Crystal  Symmetry  System  Theory  Remark  Result
β-InSe  -  2D slab, 1-layer  PBE+D3(BJ)  -  mean nearest-neighbor separation 2.664 Å; thickness between the outermost atoms 5.389 Å; lattice constant a 4.032 Å
Fe4CoPt5  P4/mmm  (110) surface, 3.8 Å film  PBEsol  -  mean nearest-neighbor separation 2.531 Å; slab thickness between the outermost nuclei 1.882 Å; shortest interatomic distance d_min 2.331 Å
CoNiAl2  P4/mmm, no. 123  (110) slab, slab thickness = 7.9 Å  LDA  -  mean nearest-neighbor separation 2.388 Å; slab thickness between the outermost nuclei 6.161 Å; shortest interatomic distance d_min 2.342 Å
wurtzite InP  P6_3mc, no. 186  (11-20) slab, slab thickness = 4.1 Å  r²SCAN  -  mean nearest-neighbor separation 2.483 Å; slab thickness between the outermost nuclei 2.490 Å; shortest interatomic distance d_min 2.483 Å
WSSe  P3m1, no. 156  2D slab, 1-layer  PBE+D3(BJ)  -  mean nearest-neighbor separation 2.456 Å; thickness between the outermost atoms 3.264 Å; lattice constant a 3.222 Å
GaAlO3  R3m, no. 160  2D slab, 2L  PBE+D3(BJ)  -  mean nearest-neighbor separation 1.835 Å; thickness between the outermost atoms 11.40 Å; average layer spacing d_avg 6.959 Å
chalcopyrite InGaP2  I-42d  (110) surface, 8.0 Å film  PBEsol  -  mean nearest-neighbor separation 2.382 Å; slab thickness between the outermost nuclei 6.655 Å; shortest interatomic distance d_min 2.314 Å
TaMoN2  P-3m1, no. 164  (10-10) slab, slab thickness = 9.9 Å  LDA  -  mean nearest-neighbor separation 2.117 Å; slab thickness between the outermost nuclei 8.649 Å; shortest interatomic distance d_min 2.075 Å
Ru2Ir  -  slab model of the (0001) surface, thickness ≈ 13 Å, indexed as {111} in the underlying cubic cell, Fe substituted for the outermost Ru  PBEsol  -  mean nearest-neighbor separation 2.600 Å; thickness between the outermost atoms 10.74 Å; separation between a replacement atom and the closest atom in the rest of the thin film 2.590 Å
AlB2P3  P3m1, no. 156  (11-20) slab, slab thickness = 6.8 Å  PBE  -  mean nearest-neighbor separation 2.000 Å; slab thickness between the outermost nuclei 6.230 Å; shortest interatomic distance d_min 1.904 Å
Pt3Se4Te2  C2/m  (010) surface, 7.7 Å film  PBE  -  mean nearest-neighbor separation 2.508 Å; slab thickness between the outermost nuclei 6.200 Å; shortest interatomic distance d_min 2.404 Å
CuZn3  P6_3/mmc, no. 194  (0001) slab, slab thickness = 4.3 Å  PBE  -  mean nearest-neighbor separation 2.701 Å; slab thickness between the outermost nuclei 2.369 Å; shortest interatomic distance d_min 2.701 Å
Ag  R-3m, no. 166  (10-11) slab, slab thickness = 12.3 Å  r²SCAN  -  mean nearest-neighbor separation 2.867 Å; slab thickness between the outermost nuclei 10.86 Å; shortest interatomic distance d_min 2.834 Å
TiPdSi2  P2_1/m, no. 11  (010) slab, slab thickness = 3.5 Å  PBE  -  mean nearest-neighbor separation 2.457 Å; slab thickness between the outermost nuclei 2.178 Å; shortest interatomic distance d_min 2.321 Å
α-SrSi2  -  (001) slab, slab thickness = 6.6 Å  r²SCAN  -  mean nearest-neighbor separation 2.625 Å; slab thickness between the outermost nuclei 5.193 Å; shortest interatomic distance d_min 2.336 Å
Ti2SnN3Br  P4/mmm, no. 123  (110) slab, slab thickness = 6.5 Å  PBEsol  -  mean nearest-neighbor separation 2.156 Å; slab thickness between the outermost nuclei 6.055 Å; shortest interatomic distance d_min 1.943 Å
W  -  (111) slab, slab thickness = 3.6 Å  PBEsol  -  mean nearest-neighbor separation 2.487 Å; slab thickness between the outermost nuclei 2.316 Å; shortest interatomic distance d_min 2.316 Å
MnFe  P4/mmm, no. 123  (101) slab, slab thickness = 5.9 Å  PBEsol  doubtful  mean nearest-neighbor separation 2.369 Å; slab thickness between the outermost nuclei 3.839 Å; shortest interatomic distance d_min 2.365 Å
FeTeSe  Pmn2_1, no. 31  (100) slab, slab thickness = 9.3 Å  PBEsol  doubtful  mean nearest-neighbor separation 2.321 Å; slab thickness between the outermost nuclei 7.623 Å; shortest interatomic distance d_min 2.211 Å
3R-NbS2  -  2D slab, 5L  PBE+D3(BJ)  -  mean nearest-neighbor separation 2.465 Å; thickness between the outermost atoms 26.83 Å; average layer spacing d_avg 5.922 Å
Ti2CN  Pmmn, no. 59  (010) slab, slab thickness = 4.2 Å  PBEsol  -  mean nearest-neighbor separation 2.060 Å; slab thickness between the outermost nuclei 2.219 Å; shortest interatomic distance d_min 2.027 Å
GaAl4As3Sb2  R3m, no. 160  (11-20) slab, slab thickness = 4.2 Å  r²SCAN  -  mean nearest-neighbor separation 2.442 Å; slab thickness between the outermost nuclei 2.938 Å; shortest interatomic distance d_min 2.390 Å
CuPt-ordered GaAlAs2  R3m  (11-20) surface, 16.0 Å film  PBEsol  -  mean nearest-neighbor separation 2.451 Å; slab thickness between the outermost nuclei 14.57 Å; shortest interatomic distance d_min 2.428 Å
CoAgAl2  P4mm  (110) surface, 9.0 Å film  PBEsol  -  mean nearest-neighbor separation 2.473 Å; slab thickness between the outermost nuclei 7.073 Å; shortest interatomic distance d_min 2.351 Å